DFT (r2SCAN) run on FeRu₃Al₄ [P4/mmm], lattice fixed to that of FeNi₃Al₄ finished: softest optical mode frequency at q = 0 (negative if unstable) = 120.1 cm-1
DFT (r2SCAN) run on BaYNO [P4/mmm] finished: calculated VBM–CBM gap = 0.34 eV
DFT (r2SCAN) run on Al₃N₂P [Imm2], (001) in-plane biaxial strain of -0.8% (remark: without LO-TO splitting) finished: highest-frequency Γ mode without LO–TO splitting = 668 cm-1
GAM run on H4SnNBr3 [R3] finished: directional harmonic mean hole mass ⟨1/m_h*⟩⁻¹ = 0.562 m₀, G_H = 3.30 GPa, modulus of elasticity (Hill average) = 8.99 GPa, elastic stiffness coefficient c11 = 18.09 GPa, elastic stiffness coefficient c12 = 11.34 GPa
PBEsol on HSE06 bands with spin–orbit coupling run on NiAs-type MgSe finished: hole mobility in the ab plane at 300 K = 24.41 cm² V⁻¹ s⁻¹, c-axis hole mobility at 300 K = 10.37 cm² V⁻¹ s⁻¹, mean μ_p within the strained plane at T = 300 K = 24.41 cm² V⁻¹ s⁻¹, μ_p normal to the strained plane at 300 K = 10.37 cm² V⁻¹ s⁻¹
r²SCAN+D4 run on La₂Br₄ICl [Amm2] (remark: without LO-TO splitting) finished: highest-frequency Γ mode without LO–TO splitting = 211 cm-1
DFT (PBEsol) run on NaMgBi [R-3m] finished: mean atomic volume = 29.8 Å^3/atom
optB88-vdW run on antiperovskite Sc₃InN finished: softest optical mode frequency at q = 0 (negative if unstable) = 147.5 cm-1
DFT (PBEsol) run on CdZn₃Se₂Te₂ [Cm] finished: shear sound speed (polycrystalline) = 1.959 km/s, elastic Debye temperature θ_D = 219.1 K
DFT (r2SCAN) run on MgCd₂Te₃ [Cmc2₁], uniaxial strain ε = -0.75% along [001] (remark: without LO-TO splitting) finished: highest-frequency Γ mode without LO–TO splitting = 250 cm-1
vdW-DF2 run on CaRuRhAs2 [I-4m2] (remark: doubtful: it relaxed to a cell whose proportions differ from the given one's by over 8%) finished: density of states within about 0.2 eV of the Fermi energy = 0.403 states/eV per atom
optB86b-vdW+SOC run on Y₂TeH₄ [R3̄m] (remark: doubtful) finished: electron effective mass m* = 0.60 m₀